Formula & Symmetry & System & Method & Result \\
\hline
monoclinic Ga2CdGeO6 & C2/c, monoclinic & (001) surface plane, 7.9 Å film & HSE06 hybrid DFT & electron affinity 5.0 eV \\
orthorhombic Co7Rh3 & Amm2, orthorhombic & (110) surface plane, 5.8 Å film & HISS & work function 4.3 eV \\